- tetragonal Cr1 Cu4 Pd5 (space group P4/mmm): r2SCAN+SOC m_orb(Cr) for M ∥ c 0.004 μB, Cr orbital moment for magnetization along the a axis 0.011 μB
- monoclinic Eu1 K3 O8 P2 (space group P21/m), at 300 K: DFT-r2SCAN heat-capacity-weighted anharmonic phonon linewidth as a percentage of frequency 3.1